Computed values

NaSc(CN2)2 (space group Pbcn)
functional: r2SCAN meta-GGA
nearest neighbours (C–N): 1.21 Å
nearest neighbours (Sc–N): 2.18 Å
nearest neighbours (Na–N): 2.48 Å

ZrAuB (space group Cmcm)
functional: r2SCAN meta-GGA
interband ε2 (3 eV): 17
interband ε2 (5 eV): 11